Simulation summary

P4/mbm Mo3B2(110) on P-3m1 HfS2(0001)
functional: r2SCAN+rVV10
remark: this method failed a lab check: work of separation
ideal work of separation: 1.61 J m⁻²

Fm-3m Pt(100)/I4/mmm Hf₃Te₂(001) stack
functional: r2SCAN+rVV10
ideal work of separation: 1.58 J m⁻²
minimum distance across the interface d_min: 2.56 Å
junction contact potential: 1.75 eV